DFT results

formula  symmetry  functional  remark  result
SrAl2Bi2  P63/mmc  PET-OMAD-S (machine-learned potential)  -  elastic constant C44 26.43 GPa; Voigt-Reuss-Hill Poisson ratio ν_VRH 0.246; polycrystalline longitudinal sound velocity 3.423 km s⁻¹; polycrystalline transverse sound velocity 1.987 km s⁻¹; Debye temperature from elastic constants 207.9 K
Cs2MgSnTe4  I-42m  PET-OMat-S (machine-learned potential)  -  elastic constant C44 5.81 GPa; Voigt-Reuss-Hill Poisson ratio ν_VRH 0.273; polycrystalline longitudinal sound velocity 2.252 km s⁻¹; polycrystalline transverse sound velocity 1.259 km s⁻¹; Debye temperature from elastic constants 120.5 K
BiH6Li  P312  HSE06  -  elastic constant C44 13.10 GPa; Voigt-Reuss-Hill Poisson ratio ν_VRH 0.224; polycrystalline longitudinal sound velocity 2.776 km s⁻¹; polycrystalline transverse sound velocity 1.655 km s⁻¹; Debye temperature from elastic constants 247.0 K
Co4Mo  I4/m  MACE-MPA-0 (machine-learned potential)  -  elastic constant C44 149.5 GPa; Voigt-Reuss-Hill Poisson ratio ν_VRH 0.276; polycrystalline longitudinal sound velocity 6.312 km s⁻¹; polycrystalline transverse sound velocity 3.513 km s⁻¹; Debye temperature from elastic constants 516.3 K
In4P2AsSb  I-4  PET-OMat-S (machine-learned potential)  -  elastic constant C44 36.00 GPa; Voigt-Reuss-Hill Poisson ratio ν_VRH 0.270; empirical-model Hv 3.999 GPa; polycrystalline longitudinal sound velocity 4.078 km s⁻¹; polycrystalline transverse sound velocity 2.291 km s⁻¹; Debye temperature from elastic constants 245.5 K
PdPt5Fe2  I4/mmm  EAM (force field)  not the ground state  elastic constant C44 100.9 GPa; Voigt-Reuss-Hill Poisson ratio ν_VRH 0.370; polycrystalline longitudinal sound velocity 4.567 km s⁻¹; polycrystalline transverse sound velocity 2.074 km s⁻¹; Debye temperature from elastic constants 289.6 K
MgNi2Cu3  P6/mmm  HSE12s  -  elastic constant C44 47.72 GPa; Voigt-Reuss-Hill Poisson ratio ν_VRH 0.295; polycrystalline longitudinal sound velocity 5.152 km s⁻¹; polycrystalline transverse sound velocity 2.777 km s⁻¹; Debye temperature from elastic constants 388.6 K
Mg2BeHg3Te6  P3m1  PET-OMat-S (machine-learned potential)  -  elastic constant C44 12.47 GPa; Voigt-Reuss-Hill Poisson ratio ν_VRH 0.335; polycrystalline longitudinal sound velocity 3.032 km s⁻¹; polycrystalline transverse sound velocity 1.512 km s⁻¹; Debye temperature from elastic constants 156.2 K
CGeZr2  R3m  MACE-MPA-0 (machine-learned potential)  -  elastic constant C44 70.31 GPa; Voigt-Reuss-Hill Poisson ratio ν_VRH 0.279; polycrystalline longitudinal sound velocity 5.968 km s⁻¹; polycrystalline transverse sound velocity 3.305 km s⁻¹; Debye temperature from elastic constants 430.4 K
CdHgTe7Zn5  R3m  Stillinger-Weber (force field)  -  elastic constant C44 16.23 GPa; Voigt-Reuss-Hill Poisson ratio ν_VRH 0.327; polycrystalline longitudinal sound velocity 3.523 km s⁻¹; polycrystalline transverse sound velocity 1.786 km s⁻¹; Debye temperature from elastic constants 192.2 K
Co2LiSn  Fm-3m  GGA-PBEsol  -  elastic constant C44 100.9 GPa; Voigt-Reuss-Hill Poisson ratio ν_VRH 0.281; polycrystalline longitudinal sound velocity 5.458 km s⁻¹; polycrystalline transverse sound velocity 3.014 km s⁻¹; Debye temperature from elastic constants 430.6 K
MoN2Zn  P63/mmc  PET-MAD-S 1.6+D3(BJ) (machine-learned potential)  -  elastic constant C44 80.07 GPa; Voigt-Reuss-Hill Poisson ratio ν_VRH 0.295; polycrystalline longitudinal sound velocity 7.575 km s⁻¹; polycrystalline transverse sound velocity 4.085 km s⁻¹; Debye temperature from elastic constants 638.4 K
ordered LiMg0.5Zn0.5As  P-4m2  PET-OMat-S (machine-learned potential)  -  elastic constant C44 41.43 GPa; Voigt-Reuss-Hill Poisson ratio ν_VRH 0.190; polycrystalline longitudinal sound velocity 5.318 km s⁻¹; polycrystalline transverse sound velocity 3.290 km s⁻¹; Debye temperature from elastic constants 406.0 K
Al7P5Sb2  R3m  GGA-PBEsol  -  elastic constant C44 33.43 GPa; Voigt-Reuss-Hill Poisson ratio ν_VRH 0.275; empirical-model Hv 5.918 GPa; polycrystalline longitudinal sound velocity 6.413 km s⁻¹; polycrystalline transverse sound velocity 3.575 km s⁻¹; Debye temperature from elastic constants 418.4 K
Cu5Rh  R32  PET-OMAD-S (machine-learned potential)  -  elastic constant C44 42.45 GPa; Voigt-Reuss-Hill Poisson ratio ν_VRH 0.363; polycrystalline longitudinal sound velocity 4.934 km s⁻¹; polycrystalline transverse sound velocity 2.288 km s⁻¹; Debye temperature from elastic constants 337.1 K
delafossite copper(I) aluminate  R-3m  GGA-PBEsol  -  elastic constant C44 38.33 GPa; Voigt-Reuss-Hill Poisson ratio ν_VRH 0.303; polycrystalline longitudinal sound velocity 7.553 km s⁻¹; polycrystalline transverse sound velocity 4.012 km s⁻¹; Debye temperature from elastic constants 621.0 K